Simulation summary

Compound; Space group; Case; Method; Result
monoclinic W2Mo2Se7Te; Pm, no. 6; -; GFN1-xTB (tight binding); average volume per atom 19.4 Å^3/atom
orthorhombic SrPbRu2O6; Amm2, no. 38; (001) biaxial strain, ε = +0.8%; DFT-PBEsol; "density of states within about 0.2 eV of the Fermi energy 0.540 states/eV per atom; energy relative to the unstrained structure 1.402 meV/atom; half-trace of the in-plane stress tensor (compression negative) 2.584 GPa"